DFT results

[RPBE ΔSCF on r2SCAN+rVV10 geometries] bare Ru(0001) surface, surface Ru atom (bonded to 9 Ru, and to O of the adsorbate; level with the adsorbate-free surface's top heavy atom; one of 2 alike) beside intact adsorbed acetylacetone (enol), coverage 0.99 × 10¹⁴ cm⁻² (remark: its lab check passed, but had no case like this): Fermi-referenced Ru 3d5/2 XPS binding energy calibrated to a single measured peak = 279.81 eV, Ru 3d5/2 relative binding energy (substrate line set to zero) = -0.18 eV
[PBEsol ΔSCF on r2SCAN+rVV10 geometries] clean RuAl(110) surface, surface Ru atom (bonded to 6 Al and 4 Ru, and to N of the adsorbate; 0.2 Å above the adsorbate-free surface's top heavy atom) beside intact adsorbed N2, coverage 1.00 × 10¹⁴ cm⁻² (remark: its lab check passed, but had no case like this; its calibration, in a metal, may not carry over): Fermi-referenced Ru 3d5/2 XPS binding energy calibrated to a single measured peak = 279.09 eV